DFT results

1. gallium arsenide, substitutional Pt on the Ga site, charge +1, spin 1, about Cs symmetry, nucleus: As with 1 Pt at 2.43 Å and 3 Ga at 2.46 to 2.50 Å, 2.43 Å from the atom with the most spin, mean of 2 alike: r2SCAN on HSE06 geometries (remark: the ground state is unsure; sensitive to the k-mesh) quadrupole coupling eQVzz/h of ⁷⁵As 41.6 MHz, net spin on the atom (in its Voronoi cell) 0.179 electrons